{"compound": "monoclinic GeSe6Ti", "space_group": "C2/m, monoclinic", "method": "r2SCAN+rVV10 shifted to the HSE06 gap", "static index of refraction (electronic only)": 3.84, "ε_∞": 14.8, "refractive index at a wavelength of 589 nm": 4.29, "birefringence Δn at long wavelengths": 1.266, "birefringence at 589 nm": 1.322, "direct absorption onset at α = 1 μm⁻¹ [eV]": 1.03}